Calculated properties

compound, space group, system, theory, remark, result
a-InGaZnO (In:Ga:Zn = 2:1:1), -, "O atom (neighbours Ga at 1.92 Å (which has 4 O), In at 2.11 Å (5 O), In at 2.17 Å (5 O), In at 2.27 Å (6 O)), quenched structure 5, no defects", HSE06 ΔSCF on r2SCAN geometries, not checked against measurements; a learned potential made the glass, core-level O 1s binding-energy shift (relative to its element's mean in the defect-free film) 0.58 eV
gas-phase dissociative ionization e⁻ + TiCp2Cl2 → TiCp2Cl + Cl⁺ + 2 e⁻, -, -, B2GP-PLYP-D3(BJ)//ωB97X-D3(BJ), not checked against measurements, thermochemical threshold energy at 0 K 16.42 eV
hexagonal pentatitanium trisilicide (Ti5Si3), P63/mcm, Si_Ti–V_Ti defect complex, r2SCAN meta-GGA, this method missed its lab check on diffusion in compounds; uses lower magnetic states in which it wasn't relaxed, effective formation energy (stoichiometric crystal at 300 °C) 6.13 eV
"aqueous conversion of [Zn(SO4)(H2O)5] (octahedral, singlet, ligand bound by 1 sulfuryl O) to [Zn(SO4)(H2O)4] (trigonal bipyramidal, singlet, ligand bound by 1 sulfuryl O)", -, "balanced by liquid water; ligand, in any protonation state: sulfate", PBE0-D3(BJ)/SMD//B3LYP-D4 with no outer waters, not checked against measurements, standard Gibbs energy change at 25 °C 5.1 kJ/mol
a-Si3N4 slab terminated by NH2 (4.3 nm⁻²) and NH (4.3 nm⁻²), -, "tetrakis(dimethylamido)molybdenum adsorbed on a full inhibitor layer of acetylacetone (enol) (bound by Hacac + NH2* → C5H7O2* + NH3; 3.4 per nm²), 1.16 nm² surface unit cell", r2SCAN+rVV10, not checked against measurements; one patch of a glass that a learned potential made; the slab has a lower form, molecular adsorption energy (negative if bound) -0.94 eV
single N-for-O substitution in an amorphous oxide with cation composition In:Ga:Zn = 4:1:1, -, "on O site, pre-defect bond distances 1.98 Å to Ga and 2.11/2.23/2.43 Å to In", DD-PBE0, "a learned potential made the glass; not checked against measurements, and a related check on crystals missed; a single hole may be bound too weakly; one site in one model", effective correlation energy U -0.13 eV
gas-phase reaction Ti(CH3)2Cp2 → Ti(CH2)Cp2 + CH4, -, -, RPBE//PBE0-D3(BJ), the same calculation in ωB97M-V missed its lab check on main-group barriers, activation enthalpy at 298 K (one step) 112.2 kJ/mol
the gas-phase dissociative electron attachment e⁻ + N2H4 → N2H3 + H⁻, -, parent molecule: hydrazine, CCSD(T)//ωB97X-D3(BJ), not checked against measurements, thermochemical threshold energy at 0 K 2.74 eV